Simulation summary

compound	symmetry	system	theory	result	measured
Sr₂AgAuBi₂(112̄0)	No. 187	film 4.9 angstroms in thickness	HSE06+D3(BJ)	calculated lowest direct band-gap energy E_dir 1.156 eV	-
SnHfSi₂O₈	No. 44	-	DFT-r2SCAN	formation energy from the elements -2.7 eV per atom	-
tungsten mononitride (WN)	No. 194	neutral W vacancy defect, N-rich environment, 36 atoms per supercell	DFT-PBEsol	defect formation enthalpy ΔHf -1.4 eV	-
dicopper oxide (Cu₂O)	No. 224	-	DFT-HSE06	calculated widest band gap in the vicinity of the Fermi level 2.034 eV; calculated ε(lowest unoccupied) − ε(highest occupied) 2.034 eV	band gap = 2.2 eV (cuprite)